Crystal; Case; Theory; Remark; Solute segregation energy from a bulk interstitial position in NiSi2 (negative for binding) [eV]
interstitial H at the coincidence interface of Si-terminated NiSi2(111) with O-terminated α-quartz SiO2(0001); most stable interstitial site, one solute atom per 0.88 nm², matched at 7:4 surface cells, rotated by 19.1°, SiO2 strained by 2.4% and 2.4%; DFT (r2SCAN); "not checked against measurements; an idealized interface, with no sites tried inside the SiO2; the partner has distorted"; -2.06